Simulation summary

gas-phase dissociative ionization e⁻ + HfCpH3 → HfH3 + Cp⁺ + 2 e⁻ by r2SCAN-D4//ωB97X-D3(BJ) (remark: not checked against measurements) => 0 K thermochemical threshold energy 12.97 eV
gas-phase ion-pair dissociation e⁻ + GaOF → GaF⁺ + O⁻ + e⁻ by PBE0-D3(BJ)//ωB97X-D3(BJ) (remark: not checked against measurements) => 0 K thermochemical threshold energy 11.82 eV
electron-impact cracking of CuO$_2$ gas to CuO⁺ + O + 2e⁻ by PBE0-D3(BJ)//ωB97X-D3(BJ) (remark: not checked against measurements; the double hybrid and the other functionals disagree; a ground state's spin is unsure) => 0 K thermochemical threshold energy 12.00 eV
gas-phase EI fragmentation pathway Ni(CO)$_3$ + e⁻ → [Ni(CO)$_2$]⁺ + CO + 2e⁻ by B2GP-PLYP-D3(BJ)//ωB97X-D3(BJ) (remark: not checked against measurements; the double hybrid and the other functionals disagree) => 0 K thermochemical threshold energy 10.71 eV
gas-phase dissociative ionization e⁻ + Mo(NtBu)2Me → Mo(NtBu)Me⁺ + NtBu + 2 e⁻ by ωB97M-V//ωB97X-D3(BJ) (remark: not checked against measurements) => 0 K thermochemical threshold energy 11.03 eV
the gas-phase dissociative ionization e⁻ + SnFCl → SnF⁺ + Cl + 2 e⁻ by CCSD(T)//ωB97X-D3(BJ) (remark: not checked against measurements) => 0 K thermochemical threshold energy 11.26 eV
gas-phase dissociative ionization e⁻ + HfCpMe3 → HfCpMe2⁺ + CH3 + 2 e⁻ by r2SCAN-D4//ωB97X-D3(BJ) (remark: not checked against measurements) => 0 K thermochemical threshold energy 9.13 eV
the gas-phase dissociative ionization e⁻ + Mo(iPrCp) → Mo + iPrCp⁺ (rearranged) + 2 e⁻ by PBE0-D3(BJ)//ωB97X-D3(BJ) (remark: not checked against measurements) => 0 K thermochemical threshold energy 9.14 eV
the gas-phase dissociative electron attachment e⁻ + SiF2BrI → SiF2Br⁻ + I by ωB97M-V//ωB97X-D3(BJ) (remark: not checked against measurements) => 0 K thermochemical threshold energy 0.35 eV
reaction InH$_2$Br(g) + e⁻ → InH$_2$⁻(g) + Br(g) by B2GP-PLYP-D3(BJ)//ωB97X-D3(BJ) (remark: not checked against measurements) => 0 K thermochemical threshold energy 2.36 eV
gas-phase EI fragmentation pathway RhBr(CO)$_2$ + e⁻ → [RhBr(CO)]⁺ + CO + 2e⁻ by B2GP-PLYP-D3(BJ)//ωB97X-D3(BJ) (remark: not checked against measurements) => 0 K thermochemical threshold energy 11.14 eV
gas-phase dissociative electron attachment e⁻ + Hf(OEt)3 → Hf(OEt)2⁻ + OEt by PBE0-D3(BJ)//ωB97X-D3(BJ) (remark: not checked against measurements; a structure keeps a stray imaginary mode) => 0 K thermochemical threshold energy 4.60 eV
gas-phase dissociative ionization e⁻ + GeMe2Br → GeMeBr⁺ + CH3 + 2 e⁻ by r2SCAN-D4//ωB97X-D3(BJ) (remark: not checked against measurements) => 0 K thermochemical threshold energy 10.20 eV
gas-phase dissociative electron attachment e⁻ + Ta(NtBu)Br2 → Ta(NtBu)Br⁻ + Br by ωB97M-V//ωB97X-D3(BJ) (remark: not checked against measurements; includes a large, rough spin-orbit shift) => 0 K thermochemical threshold energy 2.72 eV
MoO$_2$F + F⁻ channel of DEA to gaseous MoO$_2$F$_2$ by CCSD(T)//ωB97X-D3(BJ) (remark: not checked against measurements; some of this molecule's thresholds have a large triples correction) => 0 K thermochemical threshold energy 2.26 eV
Rh(CO)$_2$ + I⁻ channel of DEA to gaseous RhI(CO)$_2$ by CCSD(T)//ωB97X-D3(BJ) (remark: not checked against measurements) => 0 K thermochemical threshold energy -0.25 eV